monoclinic NaLiO4 (110) surface [P2/m], 5.1 Å thick | PBE+D3(BJ) | density of states within about 0.2 eV of the Fermi energy 0.999 states/eV per atom
hexagonal WSiC2 [P6_3mc] | DFT (PBE) | density of states within about 0.2 eV of the Fermi energy 0.477 states/eV per atom | Hill shear modulus 98.01 GPa | VRH-averaged elastic modulus E 256.0 GPa | c11 387.8 GPa | c12 132.6 GPa | c13 121.3 GPa
tetragonal CaPd2Ge2 (100) surface [I4/mmm], 8.7 Å thick | optB88-vdW | density of states within about 0.2 eV of the Fermi energy 0.572 states/eV per atom
orthorhombic ZrTi4N5 (001) surface [Immm], 15.3 Å thick | DFT (r2SCAN) | density of states within about 0.2 eV of the Fermi energy 0.442 states/eV per atom
CdPb [P-6m2], (11-20) surface, 10.2 Å film | DFT (PBE) (remark: doubtful) | density of states within about 0.2 eV of the Fermi energy 0.430 states/eV per atom
orthorhombic Re2AlB2 (110) surface [Cmmm], 5.8 Å thick | DFT (PBE) | density of states within about 0.2 eV of the Fermi energy 0.783 states/eV per atom
trigonal FeCo2 [P-3m1] | DFT (PBEsol) | density of states within about 0.2 eV of the Fermi energy 0.989 states/eV per atom | mean Fermi speed 3.109 10⁵ m/s | degree of spin polarisation around EF -66.93 % | highest spin moment of any atom 2.537 μB
trigonal PtAu2Cu9 (0001) surface [P-3m1], 6.4 Å thick | DFT (PBE) (remark: doubtful) | density of states within about 0.2 eV of the Fermi energy 0.456 states/eV per atom
monoclinic HfTiGeSi3 [C2] | DFT (PBEsol) | density of states within about 0.2 eV of the Fermi energy 0.345 states/eV per atom
rock-salt titanium(IV) carbide (001) surface [Fm-3m], 12.9 Å thick | BLYP | density of states within about 0.2 eV of the Fermi energy 0.139 states/eV per atom
monoclinic Zr5C2N3 (100) surface [C2/m], 10.9 Å thick | DFT (PBEsol) | density of states within about 0.2 eV of the Fermi energy 0.289 states/eV per atom
In2Te3 [R-3m], sheet, 2 layers | PBE+D3(BJ) | density of states within about 0.2 eV of the Fermi energy 0.339 states/eV per atom